Q: What does scalar-relativistic MP2 give for an isolated neutral O–La atom pair (lowest-energy electronic solution found, vs. two non-interacting atoms) (remark: not checked against measurements; less sure, as one determinant describes the pair poorly)?
A: The interaction energy ΔE_int at 0.3 Å is 3297.5 eV.

Q: What does DFT-r2SCAN give for the C_Si-F_O complex in α-quartz silica (most stable configuration of each charge state) (remark: not checked against measurements)?
A: The min eig(Pij), elastic dipole tensor, q = +1, EF − E_VBM = 0 (positive for expansion) is -7.1 eV, the P2 (principal elastic dipole components ordered P1 ≤ P2 ≤ P3, positive = expansive), q = +1, EF = E_VBM is -5.8 eV and the maximum eigenvalue of the elastic dipole tensor Pij for q = +1 and EF = E_VBM (positive = expansive) is 1.7 eV.

Q: What does RPBE//rev-vdW-DF2 give for the reaction IrO2* → IrO* + O* on Ir(211) (remark: this method puts whole depositions too far uphill)?
A: The reaction energy with each species adsorbed separately is -1.19 eV.

Task: estimate the DFT-PBEsol result for polar orthorhombic (Pca21) Hf0.5Zr0.5O2 with Ce on 6.25% of the cation sites (clamped to the polar phase's (111) plane at 0% biaxial strain, in its own lowest orientation, one quasi-random Hf15Zr15Ce2O64 cell) (remark: not checked against measurements).
Answer: smallest pseudocubic lattice constant 5.067 Å, intermediate-length cell edge in the pseudocubic setting 5.088 Å and pseudocubic long-axis length 5.255 Å

Task: estimate the r2SCAN-D4//ωB97X-D3(BJ) result for the gas-phase dissociation Hf(MeCp)(NMe2)3 → Hf(MeCp)(NMe2)2 + NMe2 (remark: not checked against measurements).
Answer: ΔE_diss(0 K) 3.65 eV

Q: What does DFT-r2SCAN give for an N atom (bonded to 6 Ti at 2.07 to 2.25 Å; 4.4 Å into the electrode from the electrode's outer plane) in a stack of monoclinic HfO2(010) sandwiched between TiN(001) electrodes with an excess of 7.5 O atoms/nm² (remark: one small model of the interface)?
A: The ground-state Bader charge of N is -1.81 e.

Q: What does DFT-r2SCAN give for a Ga atom (bonded to 4 O; 2.37 Å from the defect) at interstitial H (charge -1; as a hydroxyl; nearest metals Ga at 2.4 Å, Ga at 2.5 Å, Ga at 2.7 Å, In at 2.8 Å and Ga at 2.9 Å) in non-crystalline InGaZnO4 (remark: not checked against measurements; a learned potential made the glass; it may ionize in a larger cell; metals trap two of the electrons, and in HSE06 such forms are almost never as stable as charge +1; without the cell's charged background, about 0.2 eV higher per unit of positive charge; with the core hole its sign may differ)?
A: The initial-state ΔBE(Ga 1s) vs. the Ga mean in the defect-free film is 0.27 eV and the ΔEB(Ga 1s, initial state) with respect to the same site in the defect-free cell is 0.46 eV.

Task: estimate the DFT (LDA) result for wurtzite AlN doped with 16.7% Sb on the cation sites (zero pressure, one Al40Sb8N48 SQS, single-domain state) (remark: not checked against measurements; the gap is narrow, which makes responses unsure).
Answer: elastic constant C11 308 GPa, elastic constant C12 117 GPa, elastic constant C13 100 GPa, elastic constant C33 319 GPa and elastic constant C44 86 GPa

Q: What does B3LYP-D4/C-PCM with no outer waters give for [Co(NH3)(OH)(H2O)4]²⁺(aq) (octahedral, S = 0)?
A: The O–H bond length for the most positively charged H is 0.975 Å, the zero-point energy is 412.9 kJ/mol and the CN of Co is 6.

Q: What does RPBE//rev-vdW-DF2 give for the reaction Ti(N(CH3)2)4* → Ti(CH3NCH2)(N(CH3)2)3* + H* on Si-terminated TiSi(210) (axes b < c < a) (remark: the reactant is unbound in this method, so this means little)?
A: The forward barrier Ea,fwd, referenced to the adsorbed reactant is 0.77 eV.

Task: estimate the r2SCAN+rVV10 result for polar orthorhombic ZrO2 with Ge substituting for 6.25% of the cations ((111) film, 0% biaxial strain, one Zr30Ge2O64 SQS) (remark: not checked against measurements).
Answer: lattice parameter a 5.305 Å, unit-cell parameter b 5.032 Å and unit-cell edge c 5.061 Å

Q: What does r2SCAN+rVV10//rev-vdW-DF2 give for the reaction of adsorbed Al(CH3)3I with adsorbed MoI3 to form adsorbed Al(CH3)2I and Mo(CH3)I3 on Mo(110) (remark: the same calculation in rev-vdW-DF2 missed its lab check; an adsorbate has partly split; a pose with a barely broken bond is lower; a bond is so stretched that an adsorbate may be little more than its pieces; close to its periodic image, so may depend on the cell's size; the barrier may be far too high, as the path may not begin at the reactant's lowest pose; only an estimate, as no saddle converged; a reactant or product has no intact minimum)?
A: The reaction barrier referenced to the separately adsorbed reactants is 0.62 eV.